DFT results

wolframite-type InTaO4, Nb dopant on an In site (Nb_In), substitution level 1/4 | SCAN | total spin magnetic moment of the cell: 2 μ_B | max. atomic spin moment m_s: 1.573 μ_B
tetragonal BaWO4, Pb dopant on a W site (Pb_W), 25% Pb doping | DFT (r2SCAN) | total spin magnetic moment of the cell: 2 μ_B | max. atomic spin moment m_s: 0.584 μ_B
Sn2GeS2Se4, Bi dopant on a Sn site (Bi_Sn) in a sheet, 7.14% Bi doping | PBEsol+D3(BJ) | total spin magnetic moment of the cell: 1 μ_B | max. atomic spin moment m_s: 0.143 μ_B
rhombohedral K2SrSnBr6 (space group R3), neutral Br vacancy (V_Br) (site 2 of 2), calculated in a cell of 30 atoms | PBEsol+D3(BJ) | total spin magnetic moment of the cell: 1 μ_B | max. atomic spin moment m_s: 0.714 μ_B
rhombohedral TeO3 (space group R-3c), Lu dopant on a Te site (Lu_Te), 25% Lu doping | AM05 | total spin magnetic moment of the cell: 3 μ_B | max. atomic spin moment m_s: 0.413 μ_B
monoclinic Cs2NaLi3As2 (space group Pm), Hg dopant on a Na site (Hg_Na), substitution level 1/4 | vdW-DF-cx (remark: doubtful) | total spin magnetic moment of the cell: 0.000 μ_B | max. atomic spin moment m_s: 0.000 μ_B
cubic HfTaFe4 (space group F-43m), Al dopant on a Fe site (Al_Fe), substitution level 1/16 | MS-B86bl (remark: doubtful) | total spin magnetic moment of the cell: 24 μ_B
Ga2Al2PAs3 (space group Cm), neutral As vacancy (site 4 of 4), 32-atom cell | DFT (r2SCAN) (remark: doubtful) | total spin magnetic moment of the cell: 0.333 μ_B | max. atomic spin moment m_s: 0.045 μ_B